With r²SCAN, we obtain for VW2Ru5B2 (P4/mbm) a formation enthalpy of -0.27 eV/atom.

Calculations on ordered CeTa0.5Nb0.5N3 (P21/c, No. 14) with r²SCAN yield a DOS effective mass m_d* of the conduction band of 0.57 m₀, an effective DOS N_c (T = 300 K) of 1.1e+19 per cm³, a ΔE to next CB of 0.27 eV, a hole effective mass of 0.33 m₀, a DOS effective mass m*_DOS (holes) of 0.30 m₀ and an effective density of states for holes at T = 300 K of 4.2e+18 per cm³.

Calculations on Ba2ISb (R-3m, No. 166) with r2SCAN+rVV10 yield a second-order elastic constant C11 of 45.2 GPa, a second-order elastic constant C12 of 14.1 GPa, a second-order elastic constant C13 of 16.9 GPa, a second-order elastic constant C33 of 29.5 GPa, a second-order elastic constant C44 of 17.4 GPa and a second-order elastic constant C14 of 6.2 GPa.

Calculations on CmAt2 (R3m, No. 160) with HSE yield a calculated minimum vertical gap between the valence and conduction bands of 1.60 eV and a calculated E_g^SOC of 0.63 eV.